Calculated properties

LDA predicts that InGaAl2P4 (indium gallium aluminum phosphide) (No. 156) has a calculated energy gap of 1.1 eV.
Experiment gives unstrained NbAl3 (phase not stated) a band gap of 0 eV (metallic, no gap). PW91 predicts that D022 NbAl3 (I4/mmm) (+1.2% uniaxial strain along [001]) has a calculated energy gap of 0.0 eV.
When unstrained SiC (2H) is measured, the band gap is 3.33 eV (low temperature). AM05 gives SiC (R-3m) (-1.6% uniaxial strain along [11-20]) (remark: doubtful: the gap is so narrow that the bands may be crossed or inverted) a calculated energy gap of 0.1 eV.
r²SCAN gives Si4CSn3 (Pm) (+1% uniaxial strain along [010]) a calculated energy gap of 0.0 eV.